Computed values

PBEsol run on NaMgYI6 (space group P312) finished: bulk modulus = 15 GPa
PBEsol run on Ga3AlAsBi3 (space group Pmm2), on the lattice of Ga3AlPBi3 finished: bulk modulus = 54 GPa
PBEsol run on YScO4 (space group Cm) finished: bulk modulus = 171 GPa
BLYP run on MgSn3N4 (space group Pm-3m) finished: bulk modulus = 130 GPa
EAM (force field) run on TaPtCu2 (space group Pmmn) finished: bulk modulus = 192 GPa
PBEsol run on TiTa2W8 (space group C2/m) finished: bulk modulus = 278 GPa
MACE-MPA-0 (machine-learned potential) run on CaLa2ZrO6 (space group R-3) finished: bulk modulus = 86 GPa
SevenNet-l3i5 (machine-learned potential) run on Ti6IrPt (space group Pm-3) finished: bulk modulus = 172 GPa